[HSE] 4H-SiC (P63mc), Ga on Si's site next to vanadium (V, which isn't a vacancy) on Si's site, 4H polytype, charge -1, spin 1/2, on the hexagonal site of Si and the quasi-cubic site of Si, about Cs symmetry, nucleus: Si with 4 C at 1.84 to 1.90 Å, 3.12 Å from the atom with the most spin, mean of 2 alike (remark: the isotropic part lacks core polarization): ²⁹Si HFC Axx (principal value of smallest magnitude) = -24.5 MHz, ²⁹Si A-tensor principal component of second-largest magnitude = -24.9 MHz, silicon-29 hyperfine interaction along the principal axis of strongest coupling = -29.6 MHz
[r2SCAN + T-matrix and Boltzmann transport] zinc-blende BAs, Ti interstitial defect (Tiᵢ), defect conc. 1E20/cm3, q = +1, 3 unpaired e⁻, excl. free-carrier scattering (remark: this method missed its lab check on dopants that give free carriers; leaves out scattering by the defect's spin or reorientation): mode-averaged phonon-defect scattering rate at ν = 1.5 THz = 0.34 ns⁻¹, mode-averaged phonon-defect scattering rate at ν = 2 THz = 1.2 ns⁻¹, mode-averaged phonon-defect scattering rate at ν = 3 THz = 7.5 ns⁻¹, mode-averaged phonon-defect scattering rate at ν = 4 THz = 50 ns⁻¹, mode-averaged phonon-defect scattering rate at ν = 6 THz = 130 ns⁻¹, mode-averaged phonon-defect scattering rate at ν = 8 THz = 99 ns⁻¹
[r2SCAN on HSE06 geometries] GaN, Ir interstitial defect (Irᵢ), charge +2, spin 1/2, about Cs symmetry, nucleus: N with 4 Ga at 1.89 to 1.95 Å, 4.05 Å from the atom with the most spin (remark: this charge is never the stable one): ¹⁴N nuclear quadrupole coupling constant = 0.57 MHz, local spin population from Voronoi analysis = 0.047 electrons
[GGA-PBEsol] W (Im-3m), Cu on W's site at the ⟨100⟩ edge dislocation, Burgers vector ⟨100⟩, line along ⟨011⟩, glide plane (011), one defect per 8.9 Å of line: distance between Cu and its closest neighboring atom at the core = 2.50 angstrom, q_Löwdin(Cu) at the dislocation core = 0.66 e, separation between the most favourable binding site and the centre of the dislocation core = 1.7 angstrom, Voronoi excess volume of its most favourable core site before segregation = -5.7 %
[r2SCAN+rVV10] Pca2₁ HfO₂ with Mg on 6.25% and Mo on 6.25% of the cation sites, stress-free, one SQS (Hf₂₈Mg₂Mo₂O₆₄), homogeneous switching, polar layers become spacers and spacers become polar: mean anion–cation relative displacement = 0.555 angstrom, path-averaged Z* per anion = -1.98 e
[RPBE on r2SCAN+rVV10 geometries] Pca2_1 Hf₀.₅Zr₀.₅O₂(001) ferroelectric capacitor with Si-terminated CoSi₂(001) electrodes under short-circuit boundary conditions, 8 cation planes thick, ordered alloy, fluorite-type CoSi2 strained to fit the film, abrupt single-domain model, polarization counted from cubic fluorite, with 1 O added for each outermost cation at its top interface, polarized toward the top interface (remark: the same calculation in HSE06 missed its lab check; the electrode is strained by up to 5.1%; an electrode reconstructed): n-type Schottky barrier with polarisation pointing away from the interface = 1.30 eV, electron barrier Φe at the interface with positive bound polarization charge = 1.02 eV, Φp (P pointing away from the interface) = 2.83 eV, p-type SBH (polarization into the interface) = 3.12 eV
[RPBE-D3//r2SCAN+rVV10] WCl6 adsorbed on Si(111), with one H on each top Si atom, coverage 0.87 per nm², intact (remark: not checked against measurements; the gap nearly closes, so it's sensitive to the cell and method): adsorption energy, defined as E(adsorbate/surface) − E(surface) − E(free adsorbate) = -0.52 eV
[transition-state theory on rev-vdW-DF2//r2SCAN+rVV10] ZnF₂ (110) surface, ligand transfer F* + BBr3 → Br* + BFBr2, which hands Br to a top Zn atom (originally bonded to 5 F), 1.65 nm² slab cell (remark: r2SCAN+rVV10 missed its lab check on barriers; a higher saddle may lie on the way; a lower path may exist; the products lie above the transition state): log10 k_ads→TS (s⁻¹) at 150 °C, adsorbed state as reactant = 9.4, log10 k_ads→TS (s⁻¹) at 250 °C, adsorbed state as reactant = 10.2, log10 k_ads→TS (s⁻¹) at 350 °C, adsorbed state as reactant = 10.7